Computed values

Within r2SCAN, TaMnNiPt (Pmmm) is found to have a reflectivity at 450 nm of 58 %, a reflectivity at 550 nm of 58 %, a reflectivity at 633 nm of 56 % and a reflectivity at 650 nm of 57 %. Within r2SCAN+rVV10, In7Bi3 (Cmmm) is found to have a reflectivity at 450 nm of 77 %, a reflectivity at 550 nm of 82 %, a reflectivity at 633 nm of 84 % and a reflectivity at 650 nm of 84 %. SrNi2In5 (Immm) was studied in r2SCAN, where its reflectivity at 450 nm equals 57 %, its reflectivity at 550 nm equals 52 %, its reflectivity at 633 nm equals 57 % and its reflectivity at 650 nm equals 58 %. Within r2SCAN, Nb4RhC2 (Cmcm) is found to have a reflectivity at 450 nm of 49 %, a reflectivity at 550 nm of 54 %, a reflectivity at 633 nm of 57 % and a reflectivity at 650 nm of 59 %. CrMnFeSi (F-43m) was studied in r2SCAN, where its reflectivity at 450 nm equals 63 %, its reflectivity at 550 nm equals 57 %, its reflectivity at 633 nm equals 57 % and its reflectivity at 650 nm equals 56 %. Within r2SCAN, Pt4Cu3 (R3) is found to have a reflectivity at 450 nm of 63 %, a reflectivity at 550 nm of 68 %, a reflectivity at 633 nm of 71 % and a reflectivity at 650 nm of 71 %. Within r2SCAN, Ag3Au8Zn2 (Cmmm) is found to have a reflectivity at 450 nm of 61 %, a reflectivity at 550 nm of 79 %, a reflectivity at 633 nm of 79 % and a reflectivity at 650 nm of 79 %. Within r2SCAN, Sc2AgAu4Al (R-3m) is found to have a reflectivity at 450 nm of 38 %, a reflectivity at 550 nm of 53 %, a reflectivity at 633 nm of 71 % and a reflectivity at 650 nm of 74 %. Sr2AuAl3 (Fmmm) was studied in r2SCAN, where its reflectivity at 450 nm equals 27 %, its reflectivity at 550 nm equals 52 %, its reflectivity at 633 nm equals 70 % and its reflectivity at 650 nm equals 72 %. ScW2Mo8 (C2/m) was studied in r2SCAN, where its reflectivity at 450 nm equals 57 %, its reflectivity at 550 nm equals 60 %, its reflectivity at 633 nm equals 61 % and its reflectivity at 650 nm equals 62 %. Within r2SCAN, La3Ni2Zn9 (Immm) is found to have a reflectivity at 450 nm of 59 %, a reflectivity at 550 nm of 59 %, a reflectivity at 633 nm of 60 % and a reflectivity at 650 nm of 59 %. Within r2SCAN, SrPd2GaAs (P4/nmm) is found to have a reflectivity at 450 nm of 37 %, a reflectivity at 550 nm of 55 %, a reflectivity at 633 nm of 67 % and a reflectivity at 650 nm of 68 %.